Computed values

1. NiS2 (R-3m): r²SCAN band gap Eg neglecting spin-orbit coupling (r2SCAN) 0.15 eV [observed: NiS2 (vaesite, Pa-3): band gap = 0.27 eV (300 K, approximate value)]
2. La₃Ru₂ (R-3c): r²SCAN avg. Bader charge (La) 1.07 e, avg. Bader charge (Ru) -1.60 e
3. Ba₂RhTeO₆ (R-3m): r²SCAN electron eff. mass (ab plane) 2.2 mₑ, c-axis electron effective mass 1.8 mₑ
4. Cs₂U₃OsO₁₂ (R-3m): r²SCAN highest spin moment in any atom-centred sphere 1.26 μB
5. Sc2HfFe9 (R-3m): r²SCAN shortest Fe–Fe distance 2.43 Å, first-neighbor distance r(Hf–Fe) 2.85 Å, first-neighbor distance r(Sc–Fe) 2.87 Å
6. InHfS2 (R-3m): r²SCAN size of the Hf NMR quadrupolar coupling CQ 471 MHz, maximum hafnium nuclear quadrupole resonance (NQR) frequency 101 MHz, main component Vzz of the EFG tensor at S 2.28 ×10²¹ V/m², asymmetry parameter of the electric field gradient at S 0.00, size of the S NMR quadrupolar coupling CQ 3.83 MHz, maximum sulfur nuclear quadrupole resonance (NQR) frequency 1.92 MHz
7. CaLa₂SnO₆ (R-3): r²SCAN calculated direct band gap 5.11 eV, calculated band gap including spin-orbit coupling 4.81 eV
8. La₂IrGa (P2₁/m): r²SCAN first-neighbor distance r(Ir–Ga) 2.71 Å, first-neighbor distance r(La–Ir) 2.90 Å
9. CrMnFeGe (F-43m): r²SCAN real permittivity ε′ at 633 nm 20, imaginary part of the relative permittivity at 633 nm 15
10. Hf₃Zr₃RhBi₂ (P-62m): r²SCAN worst-axis ρ0λ 54.9 ×10⁻¹⁶ Ω m²
11. Ba₂MgWN₄ (Pmmn): r²SCAN avg. Bader charge (Ba) 1.42 e, avg. Bader charge (Mg) 1.69 e, avg. Bader charge (W) 2.33 e, avg. Bader charge (N) -1.72 e
12. Ca7SnN6 (Ibam): r²SCAN calculated direct band gap 1.67 eV, calculated band gap including spin-orbit coupling 1.57 eV
13. Hf₄Ta₂Al₃C₃ (C2/c): r²SCAN intraband plasma frequency 3.12 eV, square root of the mean-square Fermi velocity 4.57 ×10⁵ m/s, ρ0λ product 24.8 ×10⁻¹⁶ Ω m², smallest principal plasma frequency 2.93 eV, maximum plasma energy ħω_p 3.24 eV, figure of merit ρλ along the optimal transport axis 24.0 ×10⁻¹⁶ Ω m²
14. Ni₅Cu₂Sb (I4/mmm): r²SCAN atomic volume 11.7 Å^3/atom
15. Ba₂ThPuS₆ (P2₁/c): r²SCAN+rVV10 number of 5p electrons per barium atom in filled states 6.0, occupied Ba 5p band centre relative to the VBM -12.03 eV, number of 6d electrons per thorium atom in filled states 2.3, number of 5f electrons per thorium atom in filled states 0.7, occupied Th 5f band centre relative to the VBM -1.23 eV, number of 6d electrons per plutonium atom in filled states 2.5
16. Ba2AlGe3 (Pmm2): r²SCAN worst-axis ρ0λ 56.2 ×10⁻¹⁶ Ω m²
17. SrMgSn(PO4)2 (P-1): r²SCAN first-neighbor distance r(P–O) 1.51 Å, first-neighbor distance r(Mg–O) 1.92 Å, first-neighbor distance r(Sn–O) 2.09 Å, first-neighbor distance r(Sr–O) 2.50 Å
18. Hg₃HfTe₂F₆ (P-3m1): r²SCAN+rVV10 CBM effective mass 0.61 mₑ
19. BaLaCuTeSeS (Pnma): r²SCAN+rVV10 shifted to the HSE06 gap long-wavelength refractive index 2.73, clamped-ion dielectric permittivity ε(∞) 7.45, n at 589 nm 3.14, Δn (long-wavelength limit) 0.011, birefringence Δn at 589 nm 0.118, direct absorption onset at α = 1 μm⁻¹ 1.90 eV
20. BaHCl (P4/nmm): r²SCAN CBM effective mass 0.56 mₑ
21. CuCo(SO4)2 (P21/c): r²SCAN+U separation of the two highest valence bands in the VBM spin channel 0.06 eV
22. α-yttrium trialuminide: r²SCAN number of 4d electrons per yttrium atom in filled states 2.4, Y 4d-band center vs. EF (occupied states) -2.12 eV, number of 3p electrons per aluminum atom in filled states 2.1, Al 3p-band center vs. EF (occupied states) -3.21 eV
23. Ba₂PaAmO₆ (R-3m): r²SCAN atomic volume 17.9 Å^3/atom
24. NiC₄O₄·4H₂O (C2/c): r²SCAN+U+rVV10 avg. Bader charge (Ni) 1.43 e, avg. Bader charge (H) 0.63 e, avg. Bader charge (C) 0.87 e, avg. Bader charge (O) -1.25 e
25. Y₃Ni₇Al₂ (R-3m): r²SCAN avg. Bader charge (Y) 1.57 e, avg. Bader charge (Ni) -1.09 e, avg. Bader charge (Al) 1.46 e
26. Ca₂Rh₅InSi₂ (P4/mbm): r²SCAN width of the hyperbolic frequency range 0.00 eV, average interband contribution to Im(ε) in the 800–2500 nm range 30
27. Mg₂Zr₂CuAgAu₂ (P-4m2): r²SCAN width of the hyperbolic frequency range 0.00 eV, average interband contribution to Im(ε) in the 800–2500 nm range 35
28. PtSnS (P2₁3): r²SCAN+SOC spin-orbit-induced spin splitting in the valence band 180 meV, conduction-band spin splitting 38 meV
29. YHfNi₂P₂ (P6₃/mmc): r²SCAN atomic volume 15.6 Å^3/atom
30. Cr₄AlSi (P4/mmm): r²SCAN E_form -0.10 eV/atom
31. Y₂PdAu₃ (Pmm2): r²SCAN intraband plasma frequency 4.97 eV, square root of the mean-square Fermi velocity 6.27 ×10⁵ m/s, ρ0λ product 13.3 ×10⁻¹⁶ Ω m², smallest principal plasma frequency 4.56 eV, maximum plasma energy ħω_p 5.25 eV, figure of merit ρλ along the optimal transport axis 11.9 ×10⁻¹⁶ Ω m²
32. Lu3Mg2MnS8 (R-3m): r²SCAN average Bader volume of Lu 13.5 Å³, average Bader volume of Mg 6.7 Å³, average Bader volume of Mn 10.8 Å³, average Bader volume of S 31.3 Å³